First-principles data

HfPtPd₂ (P4/mmm) was studied in DFT-LDA, where its average volume per atom equals 15 Å3/atom.

Within PET-OMat-S (machine-learned potential), MgLaY (I4mm) is found to have an average volume per atom of 31 Å3/atom.